formula; symmetry; system; theory; remark; result
amorphous Zr2Al2O7; -; reaction Al-O + H2 → Al-H + H-O of one molecule with one Al-O bond, lowest found in a search over such bonds; rev-vdW-DF2 on r2SCAN+rVV10 geometries; "barely checked against measurements; a learned potential made the glass; probably about 0.2 eV too low, to judge by coupled cluster on molecules; the search is unsure in glasses with a metal"; E(TS) − E(free molecule) − E(empty glass) 1.31 eV
bare Cu2O(111) surface; -; "Cl atom (in Cl3Si; bonded to Si; one of 2 alike) of reacted SiCl4 (split into Cl3Si (on Cu and O) and Cl (on Cu)), coverage 0.81 per nm²"; r2SCAN ΔSCF on r2SCAN+rVV10 geometries; "its lab check passed, but had no case like this; another termination may be more stable; the surface is metastable, as it has a lower form; includes a rearrangement of the slab; other products may be lower; less sure, as electrons probably drifted into a level that the hole pulls down"; binding energy Eb of the chlorine 2p3/2 level with respect to the vacuum level of the surface without adsorbates (calibrated to one measured line) 205.55 eV
monoclinic Ga2O3; -; zinc replacing gallium next to chlorine replacing oxygen, charge +1, spin 1/2, on the Ga site with 4 O at a mean 1.84 Å and the O site with 3 Ga at a mean 1.91 Å, about C1 symmetry, nucleus: O with 3 Ga at 1.88 to 2.08 Å, 2.34 Å from the atom with the most spin; DFT-HSE06; -; local p-channel spin population (PAW-sphere projection) 0.277 electrons
near-interfacial V_Ge center in an Al2O3-on-Ge(001) stack; -; 3.3 Å into the Ge from interface 1, the upper (001) face of Ge against Al2O3, at a site bonded to 4 Ge; TASK; "one site in one model; includes a wider rearrangement of the stack; the defect moves or rebonds away from this site; its rebonding leaves an atom further out short of a bond; not converged with the cell's size; a charge may be bound only by the small cell; the same calculation in HSE06 missed its lab check"; "effective U for charge state 0 0.82 eV; effective U for charge state -1 -0.13 eV"
interstitial Cl in amorphous In-Ga-Zn oxide (In:Ga:Zn = 2:3:1); -; mean over sites, Fermi level at the conduction band minimum, against ½Cl2; HISS; "a learned potential made the glass; not checked against measurements"; formation energy at charge -1 -1.25 eV
polar orthorhombic HfO2; Pca21, #29; oxygen vacancy next to titanium replacing hafnium, charge -2, spin 1, on the O site with 4 Hf at a mean 2.18 Å, about C1 symmetry, nucleus: Hf with 6 O at 2.06 to 2.22 Å, 3.21 Å from the atom with the most spin; DFT-HSE06; "hardly checked against measurements for such a metal; the electron may be partly the host's own; the isotropic part lacks core polarization"; "hafnium-177 hyperfine interaction tensor eigenvalue closest to zero -6.23 MHz; ¹⁷⁷Hf principal hyperfine coupling constant (middle by magnitude) -7.17 MHz; principal component of A(¹⁷⁷Hf) with the largest absolute value -7.49 MHz"
V2N; P-31m; interstitial Mo; optB86b-vdW on r2SCAN geometries; not checked against measurements; dissolution energy of Mo, referenced to bulk Mo 6.12 eV
P21/c ZrO2 with N substituting on 3.12% of anion sites, charge-balanced by O vacancies at 1.56% site concentration; -; clamped to the polar phase's (111) plane at 0% biaxial strain, in its own lowest orientation, Zr32O61N2 cell; HSE06 on r2SCAN+rVV10 geometries; "not checked against measurements; the monoclinic phase is strongly distorted"; "energy of the highest filled state with respect to the polar Pca2_1 film's, with the anions as the alignment reference 0.10 eV; conduction band minimum relative to that of the polar Pca21 film (aligned at the anions) 0.12 eV"
IrAl; Pm-3m, #221; vacancy-mediated migration of manganese, on Al's site, paired with a vacancy of Al; DFT-r2SCAN; "not checked against measurements; the ideal crystal is unstable in this method; activation energies built on it missed their lab check"; "Em (3D) 3.01 eV; energy of the highest solute–vacancy exchange transition state above the lowest-energy solute–vacancy pair 3.01 eV"
Cu3Pd; Pm-3m; cleavage on the (111) plane, L12 structure, cut between atomic planes 2.12 Å apart, with Cu and Pd outermost on both sides; DFT-r2SCAN; not checked against measurements; "Griffith work of fracture after relaxation in a 1×1 in-plane cell (both fracture surfaces together) 3.01 J/m^2; unrelaxed work of separation (both surfaces combined) 3.04 J/m^2; peak tensile stress in unrelaxed cleavage 22.0 GPa; crack opening at the maximum of the traction–separation curve 0.45 Å; unrelaxed work of separation per bond broken 0.37 eV"
wz-CdS (P6_3mc) with 2.78% Ga substitution on the Cd sublattice, 5.5×10²⁰ cm⁻³; -; periodic array of neutral dopants, at the undoped r2SCAN+rVV10 lattice, no spin-orbit coupling; TASK on r2SCAN geometries; not checked against measurements; number of conduction-band electrons per donor 1
the aqueous cleavage of the W-O bond of WO2(OH)-OWO2OH (a cluster model of WO3) by HCl; -; 3 further explicit waters, etchant at 1 mol/L, its parts already together, a path on which the metal first binds the new group; ωB97M-V/SMD//B3LYP-D4; "this method missed its lab check; includes the metal's uptake of water; the metal may hold too few waters; forms with a further bridge, which can be much lower, were left out"; "free energy of the pre-reaction complex with respect to the isolated reactants at 25 °C -32.4 kJ/mol; G_rel of the intermediate after coordination of a new non-water ligand to the metal and before bond cleavage (25 °C, reference: separated reactants) -53.5 kJ/mol; ΔG‡(TS2) with respect to the separated reactants for W–O bond scission at 25 °C -6.8 kJ/mol; ΔG of the product complex vs. separated reactants (25 °C) -22.6 kJ/mol"